{"formula": "thermal ALD of Rh on Rh(100) from [RhCl(CO)2]2, then CH3OH", "case": "doses: 10 Pa for 2 s then 100 Pa for 10 s, with 5 s purges", "xc": "a mean-field microkinetic model on rev-vdW-DF2 (worse than guessing on published processes)", "remark": "this model missed its lab check; the model has no sink for the precursor's carbon, so any that stays limits growth; by-products leave only because the model's crowding weakens their binding; unlimited, CVD-like growth from an endless supply of gas, with solid C favoured", "net Rh growth per cycle (400 °C) [atoms/nm²]": 1600}